Crystal, System, Theory, Remark, Initial-state Ga 1s core-level binding energy shift relative to the Ga average in the defect-free film [eV], "Initial-state contribution to the Ga 1s binding energy shift, referenced to the same atom with no defect present [eV]"
melt-quenched amorphous InGaZnO₄ (quench rate 270 K/ps), "Ga atom (bonded to 4 O; 3.36 Å from the defect) at interstitial H (charge +1; as a hydroxyl; nearest metals Zn at 2.6 Å, In at 2.6 Å, In at 2.7 Å, Ga at 3.4 Å and Ga at 3.4 Å)", DFT-r2SCAN, "not checked against measurements; a learned potential made the glass; without the cell's charged background, about 0.2 eV higher per unit of positive charge; with the core hole its sign may differ", 0.14, 0.18